First-principles data

Within GGA-PBEsol, a 3-atom Sn cluster on the hydroxylated α-Al2O3(0001) surface (bridging OH density 15.3 nm⁻²) (unreacted with the surface) (remark: the same calculation in r2SCAN+rVV10 missed its lab check; may include a change of the surface itself; the flat form isn't level) is found to have an energy of the heaped or upright form less the flat-lying form of -0.03 eV.

Sb substituting for Ga at the (110) antiphase boundary in gallium antimonide (F-43m) (charge 0) was studied in HSE06 on r2SCAN geometries (VASP) (remark: not checked against measurements; the reference site may not be converged), where its segregation energy (on the site nearest the fault plane, negative if bound) equals -0.204 eV.

Within rev-vdW-DF2, atomic fluorine adsorbed as a layer on N/Ti-terminated TiN(100) (1.07 nm² cell) (remark: not checked against measurements; the surface itself rearranges; at best metastable in rev-vdW-DF2; may be far too high, as forms that rebuild the surface were set aside) is found to have a mean formation energy per adsorbate (16.8 per nm², against F2(g)) of -3.32 eV.

the reaction CCHCHCHCCHC* → CCHCHCHC* + CHC* on Ir(111) was studied in optB88-vdW//rev-vdW-DF2 (remark: not checked against measurements), where its reaction energy (each species adsorbed separately) equals 0.27 eV.